DFT results

crystal, symmetry, theory, calculated Eg [eV]
Cs2CdS2, Ibam, MS1, 2.9